Computed values

When one Ne atom in amorphous ZrSiO4 (at one cell's lowest site, centred 2.82 Å from the nearest atom of the undisturbed glass, closest contact Ne to O 2.83 Å) is calculated with rev-vdW-DF2 on r2SCAN+rVV10 geometries (remark: not checked against measurements; a learned potential made the glass), the dissolution energy (referenced to the free gas, negative if favorable) is -0.09 eV.
We ran LC-ωPBE-D3(BJ)/SMD//B3LYP-D4 on the breaking of the Si-O bond by H2O attack on Si(CH3)(OH)2-OSiH3 (a molecular model of low-k organosilicate) in aqueous media (associative pathway in pure water, 2 extra explicit H2O) (remark: this method missed its lab check; the change with temperature is unreliable) and found that its log10 of the Eyring rate constant per bond (s⁻¹) in pure water at 80 °C is -6.0 and its log10 of the Eyring rate constant per bond (s⁻¹) in pure water at 160 °C is -4.4.
When a W vacancy near the interface of amorphous HfO2 on monolayer WSe2 (3.2 Å into the monolayer WSe2 from interface 1, at a site bonded to 6 Se) is calculated with r2SCAN+rVV10 (remark: one site in one model; the carrier is trapped on other atoms nearby; the defect moves or rebonds away from this site; the same calculation in HSE06 missed its lab check), the (+2/+1) charge transition level above the VBM of monolayer WSe2 is 0.17 eV and the (+1/-1) charge transition level above the VBM of monolayer WSe2 is 0.34 eV.
When the reaction Hf* + 4 F* + 4 Ga(NMe2)3(g) → Hf vacancy + Hf(NMe2)4(g) + 4 GaF(NMe2)2(g) at a top Hf atom (originally bonded to 6 F; already out on the surface, 6.3 Å from its lattice site) on fluorinated (-111) facet of m-HfO2 carrying 18.3 F per square nanometre (rebuilt surface geometry, in-plane cell area 1.31 nm²) is calculated with HSE06-D3(BJ)//r2SCAN+rVV10 (remark: r2SCAN+rVV10 missed its lab check on which materials etch; the surface has many rebuilt forms, and lower ones may exist; the surface is metastable, as it has a lower form), the overall reaction energy per removed atom is 4.24 eV.